First-principles data

Task: estimate the v2-sregTM result for In4BSb5 (space group Cm, monoclinic).
Answer: density of states N(E) averaged over approximately EF ± 0.4 eV 0.068 states/eV per atom